Crystal & Case & Theory & Remark & Result \\
\hline
decomposition of surface-bound Al(CH3)F to surface-bound Al(CH3) and fluorine adatom on Rh(100) & - & optB88-vdW//rev-vdW-DF2 & the same calculation in rev-vdW-DF2 missed its lab check & energy barrier for the surface reaction from the adsorbed initial state 0.95 eV \\
HI* → H* + I* on Br-precovered Mo(110) (6.2 Br/nm²) & simulation cell of 1.12 nm² in the surface plane & optB88-vdW//rev-vdW-DF2 & the same calculation in rev-vdW-DF2 missed its lab check on clean surfaces' barriers; the saddle is mainly another motion than the bond's breaking & energy barrier for the surface reaction from the adsorbed initial state 0.10 eV; reverse activation barrier from the separately adsorbed products 2.28 eV \\
loss of one H atom from adsorbed CHCHCH to the surface, forming CHCHC* and H*, on Al-terminated NiAl(100) & - & RPBE//rev-vdW-DF2 & - & energy barrier for the surface reaction from the adsorbed initial state 2.11 eV \\
chd* → cyclo[CH2CHCHCHCHCH]* + H* over ruthenium (0001) precovered with 4.9 C2H5 adsorbates per nm² & 1.02 nm² cell, chd: 1,3-cyclohexadiene & r2SCAN+rVV10//rev-vdW-DF2 & the same calculation in rev-vdW-DF2 missed its lab check on clean surfaces' barriers; the layer has a lower arrangement that the search missed; the layer rearranges into a higher form than its reference, and a lower one may exist; the search may have missed a lower arrangement of the layer & energy barrier for the surface reaction from the adsorbed initial state 0.20 eV; change in apparent activation energy relative to the clean surface, both measured from the gas phase 2.00 eV \\